Task: estimate the HSE06 on r2SCAN geometries result for a Ga atom (bonded to 4 O; 3.03 Å from the defect) at an O vacancy holding one H (charge +1; as H on metal; the missing O was bonded to 2 Ga and 1 Zn; nearest metals Ga at 1.8 Å, Ga at 2.0 Å, Zn at 2.7 Å, Zn at 2.9 Å and Zn at 3.2 Å) in a-InGaZnO4 cooled at a rate of 3 × 10¹² K/s (remark: such values missed their lab check; a learned potential made the glass).
Answer: quadrupole coupling C_Q of ⁷¹Ga -20.7 MHz

Q: What does HISS give for Au_i in β-Si3N4 (space group P63/m, No. 176) (net spin 0 μB at charge +1 and 1 μB at charge 0) (remark: this method missed its lab check)?
A: The transition level above valence band (+1/0) is 3.94 eV and the transition level below conduction band (+1/0) is 2.68 eV.